Crystal  Space group  Functional  Remark  net magnetic moment μ [μB/atom]
orthorhombic MnTc3O8  C222  r2SCAN  the magnetic order is undecided  0.50